Computed values

compound & space group & system & method & result \\
\hline
K2AgAuS2 & Pmmn & - & PBEsol & D_calc 5.091 g/cc; mean distance to the closest neighbouring atom 2.732 Å \\
CoRu7 & Fm-3m, no. 225 & -0.8% biaxial strain in the (001) plane & r2SCAN & D_calc 12.19 g/cc; mean distance to the closest neighbouring atom 2.629 Å; minimum first-shell coordination distance d_min of Ru 2.629 Å; maximum first-shell Ru–neighbour separation r_max 2.649 Å; strain component in the direction normal to (001) 0.715 % \\